First-principles data

r²SCAN+rVV10 predicts that Se-for-anion substituted Pca21 Hf<sub>0.5</sub>Zr<sub>0.5</sub>O<sub>2</sub>, 6.25% of the anion sites (stress-free, one quasi-random Hf16Zr16O60Se4 cell, single domain, axis 1 the long one and 3 along the polarization as counted from fluorite) (remark: not checked against measurements) has a piezoelectric tensor element e33 of -1.20 C/m2, a piezoelectric tensor element e31 of -1.28 C/m2, a piezoelectric tensor element e32 of -2.54 C/m2, a piezoelectric tensor element e15 of -0.29 C/m2 and a piezoelectric tensor element e24 of 0.55 C/m2.
PBEsol predicts that wurtzite ZnS doped with 25% Mg on the cation sites (stress-free, one quasi-random Zn36Mg12S48 cell, single domain) (remark: not checked against measurements) has a piezoelectric tensor element e33 of 0.32 C/m2, a piezoelectric tensor element e31 of -0.19 C/m2, a piezoelectric tensor element e15 of -0.14 C/m2 and an effective piezoelectric stress coefficient e<sub>31</sub>,f of a clamped film of -0.31 C/m2.
r2SCAN predicts that polar orthorhombic (Pca21) HfO<sub>2</sub> with La on 6.25% of the cation sites and W on 3.12% of the cation sites (stress-free, one quasi-random Hf29La2WO64 cell, single domain, axis 1 the long one and 3 along the polarization as counted from fluorite) (remark: not checked against measurements) has a piezoelectric tensor element e33 of -1.55 C/m2, a piezoelectric tensor element e31 of -2.49 C/m2, a piezoelectric tensor element e32 of -1.63 C/m2, a piezoelectric tensor element e15 of -0.37 C/m2 and a piezoelectric tensor element e24 of 0.56 C/m2.
PBEsol predicts that N,F-codoped polar orthorhombic Hf<sub>0.5</sub>Zr<sub>0.5</sub>O<sub>2</sub> (Pca2_1) with N on 3.12% and F on 3.12% of the anion sites (stress-free, one quasi-random Hf16Zr16O60N2F2 cell, single domain, axis 1 the long one and 3 along the polarization as counted from fluorite) (remark: not checked against measurements) has a piezoelectric tensor element e33 of -1.13 C/m2, a piezoelectric tensor element e31 of -1.44 C/m2, a piezoelectric tensor element e32 of -1.45 C/m2, a piezoelectric tensor element e15 of -0.24 C/m2 and a piezoelectric tensor element e24 of 0.65 C/m2.
LDA gives wurtzite AlN:Mg,Hf (25 cation% Mg, 25 cation% Hf, substituted as whole cation columns along c) (stress-free, Al24Mg12Hf12N48 cell, single domain) (remark: not checked against measurements) a piezoelectric tensor element e33 of 3.25 C/m2, a piezoelectric tensor element e31 of -0.92 C/m2, a piezoelectric tensor element e15 of -0.21 C/m2 and an effective piezoelectric stress coefficient e<sub>31</sub>,f of a clamped film of -3.20 C/m2.